Calculated properties

| Crystal | System | Theory | d(B–P) [Å] |
|---|---|---|---|
| gaseous B(PH3)⁺ | singlet, cation of: (phosphine)boron | ωB97X-D3(BJ) | 2.227 |